Calculated properties

| formula | case | functional | result |
|---|---|---|---|
| 3C-CSi | cobalt at the silicon position (Co$_\text{Si}$), 3C polytype, charge -2, spin 3/2, about Td symmetry, nucleus: C with 4 Si at 1.87 to 1.90 Å, 3.61 Å from the atom with the most spin, mean of 12 alike | PBEsol on HSE06 geometries | ¹³C Fermi contact term a 1.35 MHz; anisotropic ¹³C HFC A$_{aniso}$ (A∥ = A$_{iso}$ + 2A_aniso) 0.20 MHz; site spin magnetisation (Voronoi-cell integration) 0.006 electrons |
| cubic diamond (C) | beryllium-oxygen pair (Be$_\text{C}$–O$_\text{C}$), charge -1, spin 1/2, about Cs symmetry, nucleus: C with 4 C at 1.53 to 1.55 Å, 2.32 Å from the atom with the most spin, mean of 2 alike | HSE06 | ¹³C Fermi contact term a 43.5 MHz; anisotropic ¹³C HFC A$_{aniso}$ (A∥ = A$_{iso}$ + 2A_aniso) 4.45 MHz; site spin magnetisation (Voronoi-cell integration) 0.039 electrons; site-projected net spin of s character (PAW sphere) 0.006 electrons; atomic p spin population ρ$_{p}$ (PAW sphere) 0.021 electrons |